DFT results

WTiSn2Se8 (C2/m) was studied in DFT-r2SCAN, where its density equals 5.926 g/cm3, its mean nearest-neighbour distance equals 2.582 Å, its a equals 13.07 Å, its cell length b equals 7.822 Å, its lattice parameter c equals 7.213 Å and its angle between the a and c axes of the conventional cell equals 123.2 deg.
Cu3AgMo2Al2 (P4mm, #99) was studied in DFT-r2SCAN, where its density equals 8.090 g/cm3, its mean nearest-neighbour distance equals 2.622 Å, its a equals 2.767 Å, its lattice parameter c equals 14.59 Å and its first-shell ⟨d⟩ at the Al site equals 2.825 Å.
NiCuRu4Ta2 (P4/mmm, #123) was studied in DFT-r2SCAN, where its density equals 13.27 g/cm3, its mean nearest-neighbour distance equals 2.670 Å, its a equals 3.893 Å, its lattice parameter c equals 7.336 Å and its average of the 12 shortest interatomic distances from the Cu site equals 2.706 Å.
Within DFT-HSE06, Ba3PbO4 (Cmmm) is found to have a density of 7.008 g/cm3, a mean nearest-neighbour distance of 2.710 Å, an a of 7.705 Å, a cell length b of 10.87 Å, a lattice parameter c of 3.866 Å and an average of the 6 shortest interatomic distances from the Pb site of 2.714 Å.
Ag3Au4Mn2 (C2/m, #12) was studied in DFT-r2SCAN, where its density equals 13.31 g/cm3, its mean nearest-neighbour distance equals 2.829 Å, its a equals 9.025 Å, its cell length b equals 4.035 Å, its lattice parameter c equals 8.735 Å and its angle between the a and c axes of the conventional cell equals 106.6 deg.
Within DFT-PBEsol, ZnPtF6 (P-31c) is found to have a density of 6.351 g/cm3, a mean nearest-neighbour distance of 1.957 Å, an a of 4.937 Å, a lattice parameter c of 9.277 Å and an average of the 6 shortest interatomic distances from the Pt site of 1.947 Å. In the lab, ZnPtF6 (LiSbF6 type, R-3) shows a density of 6.31 g/cm³ (powder).
In6Mg2N (Fm-3m, #225) was studied in DFT-PBEsol, where its density equals 6.058 g/cm3, its mean nearest-neighbour distance equals 2.585 Å, its a equals 9.375 Å and its first-shell ⟨d⟩ at the In site equals 2.376 Å.
RuNa3F7 (Cm, #8) was studied in DFT-PBEsol, where its density equals 3.292 g/cm3, its mean nearest-neighbour distance equals 1.992 Å, its a equals 7.770 Å, its cell length b equals 7.566 Å, its lattice parameter c equals 5.925 Å and its angle between the a and c axes of the conventional cell equals 118.6 deg.
MoP (P6_3/mmc, #194) was studied in DFT-PBEsol, where its density equals 7.457 g/cm3, its mean nearest-neighbour distance equals 2.441 Å, its a equals 3.192 Å, its lattice parameter c equals 6.406 Å and its average of the 6 shortest interatomic distances from the P site equals 2.442 Å. In the lab, MoP (P-6m2) shows a density of 7.271 g/cm³ (X-ray).
Within DFT-r2SCAN, AuAgZr6 (Pm-3, #200) is found to have a density of 8.378 g/cm3, a mean nearest-neighbour distance of 2.831 Å, an a of 5.528 Å and an average of the 14 shortest interatomic distances from the Zr site of 3.212 Å.
MoTa4Zr (Amm2, #38) was studied in DFT-r2SCAN, where its density equals 13.78 g/cm3, its mean nearest-neighbour distance equals 2.785 Å, its a equals 4.746 Å, its cell length b equals 3.290 Å, its lattice parameter c equals 14.06 Å and its average of the 8 shortest interatomic distances from the Zr site equals 2.904 Å.
Fr3HBr2 (P-3m1, #164) was studied in DFT-HSE06, where its density equals 4.887 g/cm3, its mean nearest-neighbour distance equals 3.567 Å, its a equals 5.086 Å, its lattice parameter c equals 12.59 Å and its average of the 6 shortest interatomic distances from the Br site equals 3.707 Å.